Simulation summary

1. Nb3TaP4 (P1), Cm order: PET-OMat-S (machine-learned potential) total-energy difference E − E(ordered C2) -0.647 meV/atom